DFT results

1. gas-phase dissociative electron attachment e⁻ + CF3CF=CH2 → CF3⁻ + CH2=CF, parent molecule: 2,3,3,3-tetrafluoropropene: ωB97M-V//ωB97X-D3(BJ) (remark: not checked against measurements) thermochemical threshold at 0 K 2.82 eV
2. atomic I adsorbed on Al-terminated θ-CuAl2(001) precovered with 8.2 Cl per nm², 1.46 nm² cell: r2SCAN+rVV10//rev-vdW-DF2 (remark: the same calculation in rev-vdW-DF2 missed its lab check on clean surfaces; the surface itself rearranges; the layer rearranges into a higher form than its reference, and a lower one may exist) energy of adsorption (negative = exothermic) -2.02 eV, adsorption energy relative to that on the clean surface (positive = destabilized) 0.96 eV